amorphous In-Ga mixed oxide with a molar In-to-Ga ratio of 2:1, In atom (bonded to 5 O; 2.88 Å from the defect) at interstitial H (charge +1; as a hydroxyl; nearest metals In at 2.5 Å, In at 2.7 Å, In at 2.7 Å, In at 2.8 Å and In at 2.9 Å) / r²SCAN (remark: such values missed their lab check, which had only other elements; a learned potential made the glass) / ¹¹⁵In NMR quadrupolar coupling parameter C_Q 205 MHz / electric field gradient asymmetry parameter 0.61